At the r2SCAN level, Sr2Au6InGa (C2/m) shows a V_zz at the Sr nucleus of 1.06 ×10²¹ V/m², a Sr quadrupolar asymmetry parameter η_Q of 0.70, a size of the Sr NMR quadrupolar coupling C_Q of 7.82 MHz, a highest NQR transition frequency for Sr of 1.25 MHz, a V_zz at the In nucleus of 7.89 ×10²¹ V/m² and an In quadrupolar asymmetry parameter η_Q of 0.91. According to r2SCAN+rVV10, C12H10N2PtS2 (C2/c) has a V_zz at the N nucleus of -3.90 ×10²¹ V/m², a N quadrupolar asymmetry parameter η_Q of 0.16, a size of the N NMR quadrupolar coupling C_Q of 1.93 MHz, a highest NQR transition frequency for N of 1.52 MHz, a V_zz at the S nucleus of 15.2 ×10²¹ V/m² and a S quadrupolar asymmetry parameter η_Q of 0.56. According to r2SCAN+rVV10, C2H6AlF4N5 (Fdd2) has a V_zz at the Al nucleus of 0.93 ×10²¹ V/m², an Al quadrupolar asymmetry parameter η_Q of 0.78, a size of the Al NMR quadrupolar coupling C_Q of 3.30 MHz and a highest NQR transition frequency for Al of 0.904 MHz. At the r2SCAN+U level, Sr3CoMn2O9 (C2/m) shows a V_zz at the Co nucleus of 19.4 ×10²¹ V/m², a Co quadrupolar asymmetry parameter η_Q of 0.17, a size of the Co NMR quadrupolar coupling C_Q of 197 MHz, a highest NQR transition frequency for Co of 42.1 MHz, a V_zz at the Mn nucleus of -0.53 ×10²¹ V/m² and a Mn quadrupolar asymmetry parameter η_Q of 0.28. According to r2SCAN, CaAl2Si3O10·3H2O (Cc) has a V_zz at the Ca nucleus of 1.54 ×10²¹ V/m², a Ca quadrupolar asymmetry parameter η_Q of 0.94, a size of the Ca NMR quadrupolar coupling C_Q of 1.52 MHz and a highest NQR transition frequency for Ca of 0.294 MHz. At the r2SCAN level, Pd4Pt2Bi (C2/m) shows a V_zz at the Bi nucleus of -11.3 ×10²¹ V/m², a Bi quadrupolar asymmetry parameter η_Q of 0.92, a size of the Bi NMR quadrupolar coupling C_Q of 116 MHz and a highest NQR transition frequency for Bi of 17.9 MHz. At the r2SCAN level, In2Si2O7 (C2/m) shows a V_zz at the In nucleus of 8.86 ×10²¹ V/m², an In quadrupolar asymmetry parameter η_Q of 0.26, a size of the In NMR quadrupolar coupling C_Q of 165 MHz, a highest NQR transition frequency for In of 27.4 MHz, a V_zz at the Si nucleus of 1.88 ×10²¹ V/m² and a Si quadrupolar asymmetry parameter η_Q of 0.47. At the r2SCAN level, NiRh2Pd (P4/mmm) shows a V_zz at the Ni nucleus of -3.71 ×10²¹ V/m², a Ni quadrupolar asymmetry parameter η_Q of 0.00, a size of the Ni NMR quadrupolar coupling C_Q of 14.5 MHz, a highest NQR transition frequency for Ni of 7.27 MHz, a V_zz at the Rh nucleus of -1.42 ×10²¹ V/m² and a Rh quadrupolar asymmetry parameter η_Q of 0.00. According to r2SCAN, Ca2Pt6GaB (R-3m) has a V_zz at the Ca nucleus of 1.11 ×10²¹ V/m², a Ca quadrupolar asymmetry parameter η_Q of 0.00, a size of the Ca NMR quadrupolar coupling C_Q of 1.09 MHz, a highest NQR transition frequency for Ca of 0.234 MHz, a V_zz at the Ga nucleus of -12.0 ×10²¹ V/m² and a Ga quadrupolar asymmetry parameter η_Q of 0.00. At the r2SCAN+rVV10 level, RbK5Te3 (C2/c) shows a V_zz at the Rb nucleus of -0.103 ×10²¹ V/m², a Rb quadrupolar asymmetry parameter η_Q of 0.88, a size of the Rb NMR quadrupolar coupling C_Q of 0.332 MHz and a highest NQR transition frequency for Rb of 0.186 MHz. According to r2SCAN, Ti4RhCu (P4/mmm) has a V_zz at the Rh nucleus of 0.83 ×10²¹ V/m², a Rh quadrupolar asymmetry parameter η_Q of 0.00, a V_zz at the Cu nucleus of -4.55 ×10²¹ V/m², a Cu quadrupolar asymmetry parameter η_Q of 0.00, a size of the Cu NMR quadrupolar coupling C_Q of 24.2 MHz and a highest NQR transition frequency for Cu of 12.1 MHz. According to r2SCAN, GeNb2O6 (Cc) has a V_zz at the Ge nucleus of -15.5 ×10²¹ V/m², a Ge quadrupolar asymmetry parameter η_Q of 0.18, a size of the Ge NMR quadrupolar coupling C_Q of 73.5 MHz and a highest NQR transition frequency for Ge of 12.2 MHz.